## BaCa2Zn2Sn2 (space group R-3m)
r2SCAN results
mean Ba Bader volume: 32.4 Å³
mean Ca Bader volume: 14.6 Å³
mean Zn Bader volume: 24.6 Å³
mean Sn Bader volume: 44.1 Å³

## monoclinic Al₂H₂V₅ (space group C2/m)
r2SCAN results
mean V Bader volume: 12.9 Å³
mean Al Bader volume: 15.2 Å³
mean H Bader volume: 4.5 Å³

## tetragonal Ag₄Mg₃Zn₄ (space group I4/mmm)
r2SCAN results
mean Mg Bader volume: 6.1 Å³
mean Ag Bader volume: 23.8 Å³
mean Zn Bader volume: 17.1 Å³

## monoclinic AsN₂Pu₄Sb₂ (space group C2/m)
r2SCAN results
mean Pu Bader volume: 20.7 Å³
mean Sb Bader volume: 36.0 Å³
mean As Bader volume: 26.8 Å³
mean N Bader volume: 13.4 Å³

## Ti4Cu2In5 (space group P2/m)
r2SCAN results
mean Ti Bader volume: 12.5 Å³
mean Cu Bader volume: 16.6 Å³
mean In Bader volume: 23.7 Å³

## monoclinic As₄CoNi (space group P2/m)
r2SCAN results
mean Co Bader volume: 11.1 Å³
mean Ni Bader volume: 11.5 Å³
mean As Bader volume: 18.1 Å³

## Td-tantalum iridium telluride
r2SCAN+rVV10 results
mean Ir Bader volume: 19.4 Å³
mean Ta Bader volume: 14.9 Å³
mean Te Bader volume: 31.5 Å³

## tetragonal phosphonium bromide (PH₄Br) (space group P4/nmm)
r2SCAN+rVV10 results
mean P Bader volume: 8.7 Å³
mean H Bader volume: 8.0 Å³
mean Br Bader volume: 35.5 Å³

## tetragonal LaO₂Sb₂UZn₂ (space group P4mm)
r2SCAN results
mean La Bader volume: 20.3 Å³
mean U Bader volume: 21.2 Å³
mean Zn Bader volume: 15.8 Å³
mean Sb Bader volume: 33.6 Å³
mean O Bader volume: 13.2 Å³

## Y2Pd5Ag (space group Pbam)
r2SCAN results
mean Y Bader volume: 13.4 Å³
mean Pd Bader volume: 19.0 Å³
mean Ag Bader volume: 18.1 Å³

## Mg5Au4Ga (space group P4/mmm)
r2SCAN results
mean Mg Bader volume: 5.8 Å³
mean Au Bader volume: 29.9 Å³
mean Ga Bader volume: 28.5 Å³

## orthorhombic O₁₁P₂Re₂ (space group Pnma)
r2SCAN results
mean Re Bader volume: 9.6 Å³
mean P Bader volume: 2.7 Å³
mean O Bader volume: 15.2 Å³

## monoclinic F₅HgK₂ (space group C2/c)
r2SCAN results
mean K Bader volume: 19.9 Å³
mean Hg Bader volume: 16.5 Å³
mean F Bader volume: 17.0 Å³

## C10H12N8S2Zn (space group C2/c)
r2SCAN+rVV10 results
mean Zn Bader volume: 11.6 Å³
mean C Bader volume: 9.0 Å³
mean N Bader volume: 15.3 Å³
mean H Bader volume: 6.4 Å³
mean S Bader volume: 33.6 Å³

## tetragonal Ag₅F₈In (space group I4̄)
r2SCAN results
mean Ag Bader volume: 16.7 Å³
mean In Bader volume: 10.4 Å³
mean F Bader volume: 11.3 Å³

## Zr4InC2Bi (space group P-6m2)
r2SCAN results
mean Zr Bader volume: 14.6 Å³
mean In Bader volume: 29.9 Å³
mean C Bader volume: 15.3 Å³
mean Bi Bader volume: 30.0 Å³